r2SCAN+rVV10 predicts that GeS₃Se (space group #1) has a formation energy per atom of -0.22 eV/atom.